DFT results

[SevenNet-0 (machine-learned potential)] monoclinic gallium sesquioxide: ΔHf = -1.89 eV atom⁻¹; vs expt.: formation enthalpy = -1080 kJ/mol (298 K)
[HSE06] ZnNiCo2Sc4 (space group R-3m, rhombohedral), [1-100] axis strained uniaxially by +4.5%: atomic volume = 16.3 Å3/atom
[PET-OMat-S (machine-learned potential)] CoIr5Ta2 (space group Amm2, orthorhombic), +0.5% isotropic strain within the (001) plane: E_strain = 1.348 meV atom⁻¹, mean in-plane normal stress in the tension-positive convention = 2.925 GPa
[r2SCAN] Mo3Ta4 (space group I4/mmm, tetragonal), [100] axis strained uniaxially by -2%: atomic volume = 16.8 Å3/atom
[r2SCAN] Ru2Te (space group P63/mmc): crystal density = 10.32 g cm⁻³, mean distance to the closest neighbouring atom = 2.604 Å, a = 4.080 Å, lattice parameter c = 7.364 Å, mean distance between the ruthenium site and the 7 closest atoms = 2.644 Å
[MACE-MPA-0 (machine-learned potential)] Ba2CoB2O6 (space group R-3m): elastic constant C11 = 72.95 GPa, elastic constant C12 = 210.4 GPa, elastic constant C13 = 38.44 GPa, elastic constant C33 = 90.60 GPa, elastic constant C44 = -32.92 GPa
[r2SCAN] HfCs2F4Cl2 (space group C2/m, monoclinic): isotropic shear modulus μ (Hill approximation) = 5.46 GPa, VRH-averaged elastic modulus E = 14.66 GPa, Poisson's ratio from the Hill-averaged bulk and shear moduli = 0.341, speed of sound (longitudinal, polycrystalline) = 2.280 km/s, aggregate shear-wave velocity VS = 1.119 km/s
[mBJ] Na4GaCl5 (space group C2/m): calculated band gap = 4.47 eV